Calculated properties

At the PBEsol on HSE06 geometries level, Li on In's site in bixbyite In2O3 in Ia-3 (charge -1, spin 1/2, on the In site with 6 O at a mean 2.19 Å, about C1 symmetry, nucleus: In with 6 O at 2.13 to 2.26 Å, 2.26 Å from the atom with the most spin) (remark: this charge is never the stable one) shows a C_Q(¹¹⁵In) of 146 MHz and a N↑ − N↓ in the atom's Voronoi cell of -0.005 electrons.